First-principles data

amorphous Ga-Zn mixed oxide with a molar Ga-to-Zn ratio of 1:5, O atom (neighbours Ga at 1.81 Å (which has 4 O), Zn at 1.96 Å (4 O), Zn at 2.08 Å (5 O)), defect-free, quenched sample 6, rearranged to a lower form, 1 eV broadening, energy scale calibrated to ZnO's measured peak by r2SCAN with a full core hole (remark: such values missed their lab check; a learned potential made the glass) => oxygen K-edge XAS onset (0.25 Mb cross-section threshold) 531.98 eV, spectral centroid E_c of the oxygen K-edge absorption in the range 528 to 548 eV 538.39 eV, 1st peak energy in O K-XANES (of 2 peaks) 534.4 eV, O K-edge XAS peak position (peak 2 of 2) 541.0 eV
amorphous phase of InGaZnO4 (3 K/ps quench), mean spectrum of 8 random O atoms, defect-free, quenched sample 6, 1 eV broadening, energy scale calibrated to ZnO's measured peak by LAK with a full core hole on r2SCAN geometries (remark: such values missed their lab check; a learned potential made the glass) => oxygen K-edge XAS onset (0.25 Mb cross-section threshold) 531.99 eV, spectral centroid E_c of the oxygen K-edge absorption in the range 528 to 548 eV 538.44 eV, E_peak of the O K-edge absorption (single peak) 534.4 eV
amorphous In-Ga mixed oxide with a molar In-to-Ga ratio of 2:1, O atom (neighbours Ga at 1.88 Å (which has 4 O), In at 2.27 Å (5 O), In at 2.28 Å (6 O), In at 2.30 Å (6 O)), defect-free, quenched sample 5, 1 eV broadening, energy scale calibrated to ZnO's measured peak by r2SCAN with a full core hole (remark: such values missed their lab check; a learned potential made the glass) => oxygen K-edge XAS onset (0.25 Mb cross-section threshold) 532.19 eV, spectral centroid E_c of the oxygen K-edge absorption in the range 528 to 548 eV 538.17 eV, 1st peak energy in O K-XANES (of 2 peaks) 533.9 eV, O K-edge XAS peak position (peak 2 of 2) 538.2 eV
amorphous In-Ga oxide (In:Ga = 1:1), O atom (neighbours Ga at 1.87 Å (which has 4 O), Ga at 2.00 Å (5 O), In at 2.11 Å (4 O), In at 2.56 Å (5 O)), defect-free, quenched sample 5, 1 eV broadening, energy scale calibrated to ZnO's measured peak by r2SCAN with a full core hole (remark: such values missed their lab check; a learned potential made the glass) => oxygen K-edge XAS onset (0.25 Mb cross-section threshold) 531.70 eV, spectral centroid E_c of the oxygen K-edge absorption in the range 528 to 548 eV 538.60 eV, 1st peak energy in O K-XANES (of 2 peaks) 534.3 eV, O K-edge XAS peak position (peak 2 of 2) 539.0 eV
amorphous Ga-Zn mixed oxide with a molar Ga-to-Zn ratio of 2:1, O atom (of a hydroxyl; neighbours Ga at 1.93 Å (which has 5 O), Zn at 2.08 Å (5 O), Zn at 2.16 Å (5 O); H at 0.973 Å; 0.97 Å from the defect) at interstitial H (charge +1; as a hydroxyl; nearest metals Zn at 2.4 Å, Ga at 2.4 Å, Ga at 2.5 Å, Zn at 2.6 Å and Ga at 2.7 Å), 1 eV broadening, energy scale calibrated to ZnO's measured peak by r2SCAN with a full core hole (remark: such values missed their lab check; a learned potential made the glass) => oxygen K-edge XAS onset (0.25 Mb cross-section threshold) 534.39 eV, spectral centroid E_c of the oxygen K-edge absorption in the range 528 to 548 eV 539.31 eV, 1st peak energy in O K-XANES (of 2 peaks) 536.4 eV, O K-edge XAS peak position (peak 2 of 2) 540.1 eV
amorphous-phase Ga2O3, O atom (neighbours Ga at 1.79 Å (which has 4 O), Ga at 1.84 Å (4 O)), defect-free, quenched sample 6, 1 eV broadening, energy scale calibrated to ZnO's measured peak by LAK with a full core hole on r2SCAN geometries (remark: such values missed their lab check; a learned potential made the glass) => oxygen K-edge XAS onset (0.25 Mb cross-section threshold) 531.74 eV, spectral centroid E_c of the oxygen K-edge absorption in the range 528 to 548 eV 538.18 eV, 1st peak energy in O K-XANES (of 2 peaks) 533.7 eV, O K-edge XAS peak position (peak 2 of 2) 540.9 eV
amorphous In-Zn mixed oxide with a molar In-to-Zn ratio of 5:1, O atom (neighbours In at 2.22 Å (which has 6 O), In at 2.22 Å (5 O), In at 2.25 Å (6 O), In at 2.29 Å (5 O); 2.43 Å from the defect) at an O vacancy (charge +2; the missing O was bonded to 3 In; nearest metals In at 2.3 Å, In at 2.4 Å, In at 2.4 Å, In at 3.2 Å and In at 3.5 Å), 1 eV broadening, energy scale calibrated to ZnO's measured peak by LAK with a full core hole on r2SCAN geometries (remark: such values missed their lab check; a learned potential made the glass) => oxygen K-edge XAS onset (0.25 Mb cross-section threshold) 531.17 eV, spectral centroid E_c of the oxygen K-edge absorption in the range 528 to 548 eV 538.20 eV, 1st peak energy in O K-XANES (of 3 peaks) 532.5 eV, O K-edge XAS peak position (peak 2 of 3) 538.6 eV, O K-edge absorption peak energy (3rd of 3 peaks) 540.7 eV
amorphous Ga-Zn oxide (Ga:Zn = 1:1), O atom (neighbours Ga at 1.88 Å (which has 4 O), Zn at 1.97 Å (4 O), Ga at 2.00 Å (6 O)), defect-free, quenched sample 7, 1 eV broadening, energy scale calibrated to ZnO's measured peak by LAK with a full core hole on r2SCAN geometries (remark: such values missed their lab check; a learned potential made the glass) => oxygen K-edge XAS onset (0.25 Mb cross-section threshold) 532.12 eV, spectral centroid E_c of the oxygen K-edge absorption in the range 528 to 548 eV 538.44 eV, 1st peak energy in O K-XANES (of 4 peaks) 534.9 eV, O K-edge XAS peak position (peak 2 of 4) 538.2 eV, O K-edge absorption peak energy (3rd of 4 peaks) 542.1 eV, O K-edge XAS peak position (4th of 4 peaks) 544.5 eV
amorphous phase of In-Ga-Zn-O with 1:4:1 cation stoichiometry, O atom (neighbours Ga at 1.84 Å (which has 4 O), Ga at 1.87 Å (5 O), In at 2.19 Å (5 O)), defect-free, quenched sample 4, 1 eV broadening, energy scale calibrated to ZnO's measured peak by LAK with a full core hole on r2SCAN geometries (remark: such values missed their lab check; a learned potential made the glass) => oxygen K-edge XAS onset (0.25 Mb cross-section threshold) 532.32 eV, spectral centroid E_c of the oxygen K-edge absorption in the range 528 to 548 eV 538.94 eV, 1st peak energy in O K-XANES (of 4 peaks) 533.8 eV, O K-edge XAS peak position (peak 2 of 4) 537.8 eV, O K-edge absorption peak energy (3rd of 4 peaks) 541.3 eV, O K-edge XAS peak position (4th of 4 peaks) 546.0 eV
amorphous phase of In-Ga-Zn-O with 2:3:1 cation stoichiometry, O atom (neighbours Ga at 1.80 Å (which has 4 O), In at 2.09 Å (5 O), In at 2.15 Å (5 O); 3.24 Å from the defect) at an O vacancy (charge +2; the missing O was bonded to 2 Ga and 1 Zn; nearest metals Ga at 1.7 Å, Ga at 2.3 Å, Zn at 2.5 Å, Ga at 3.4 Å and Zn at 3.7 Å), 1 eV broadening, energy scale calibrated to ZnO's measured peak by r2SCAN with a full core hole (remark: such values missed their lab check; a learned potential made the glass; includes a lasting rearrangement of the glass) => oxygen K-edge XAS onset (0.25 Mb cross-section threshold) 531.74 eV, spectral centroid E_c of the oxygen K-edge absorption in the range 528 to 548 eV 538.47 eV, 1st peak energy in O K-XANES (of 4 peaks) 533.3 eV, O K-edge XAS peak position (peak 2 of 4) 537.1 eV, O K-edge absorption peak energy (3rd of 4 peaks) 540.0 eV, O K-edge XAS peak position (4th of 4 peaks) 542.8 eV
amorphous phase of In-Ga-Zn-O with 1:1:2 cation stoichiometry, random O atom, defect-free by r2SCAN with half a core hole (remark: such values missed their lab check; a learned potential made the glass) => photon energy at which the O K-edge absorption cross-section rises to 0.25 Mb (mean of 64 sites, 1 eV broadening, calibrated on the experimental ZnO peak) 532.01 eV, photon energy at which the O K-edge absorption cross-section rises to 0.25 Mb (lowest of 64 sites, 1 eV broadening, calibrated on the experimental ZnO peak) 530.73 eV, photon energy at which the O K-edge absorption cross-section rises to 0.25 Mb (highest of 64 sites, 1 eV broadening, calibrated on the experimental ZnO peak) 533.12 eV, standard deviation (1σ) of the O K-edge absorption onset over 64 sites 0.55 eV, site-averaged oxygen K-edge X-ray absorption onset for the 5 atoms bound to 2 gallium and 1 zinc (taken at 0.25 Mb after 1 eV broadening and calibration to the experimental peak of ZnO) 532.72 eV
amorphous In-Zn oxide (In:Zn = 1:2), O atom (neighbours Zn at 1.99 Å (which has 4 O), Zn at 2.01 Å (4 O), Zn at 2.05 Å (4 O), In at 2.17 Å (5 O); 2.59 Å from the defect) at an O vacancy (charge +2; the missing O was bonded to 1 In and 3 Zn; nearest metals Zn at 1.9 Å, Zn at 2.3 Å, In at 2.3 Å, Zn at 2.6 Å and Zn at 2.9 Å), 1 eV broadening, energy scale calibrated to ZnO's measured peak by r2SCAN with a full core hole (remark: such values missed their lab check; a learned potential made the glass) => oxygen K-edge XAS onset (0.25 Mb cross-section threshold) 532.06 eV, spectral centroid E_c of the oxygen K-edge absorption in the range 528 to 548 eV 538.17 eV, 1st peak energy in O K-XANES (of 2 peaks) 535.1 eV, O K-edge XAS peak position (peak 2 of 2) 545.4 eV
amorphous phase of In-Ga-Zn-O with 1:3:6 cation stoichiometry, O atom (of a hydroxyl; neighbours Ga at 1.87 Å (which has 5 O), Zn at 2.05 Å (4 O); H at 1.022 Å; 1.02 Å from the defect) at interstitial H (charge +1; as a hydroxyl; nearest metals Ga at 2.4 Å, Ga at 2.5 Å, Zn at 2.6 Å, Zn at 2.7 Å and Ga at 2.9 Å), 1 eV broadening, energy scale calibrated to ZnO's measured peak by r2SCAN with a full core hole (remark: such values missed their lab check; a learned potential made the glass) => oxygen K-edge XAS onset (0.25 Mb cross-section threshold) 533.23 eV, spectral centroid E_c of the oxygen K-edge absorption in the range 528 to 548 eV 539.90 eV, 1st peak energy in O K-XANES (of 3 peaks) 534.7 eV, O K-edge XAS peak position (peak 2 of 3) 537.2 eV, O K-edge absorption peak energy (3rd of 3 peaks) 540.4 eV
amorphous In-Ga mixed oxide with a molar In-to-Ga ratio of 1:5, O atom (neighbours Ga at 1.83 Å (which has 4 O), Ga at 1.89 Å (5 O), In at 2.14 Å (5 O)), defect-free, quenched sample 4, 1 eV broadening, energy scale calibrated to ZnO's measured peak by r2SCAN with half a core hole (remark: such values missed their lab check; a learned potential made the glass) => oxygen K-edge XAS onset (0.25 Mb cross-section threshold) 532.22 eV, spectral centroid E_c of the oxygen K-edge absorption in the range 528 to 548 eV 539.35 eV, 1st peak energy in O K-XANES (of 3 peaks) 537.3 eV, O K-edge XAS peak position (peak 2 of 3) 540.1 eV, O K-edge absorption peak energy (3rd of 3 peaks) 542.7 eV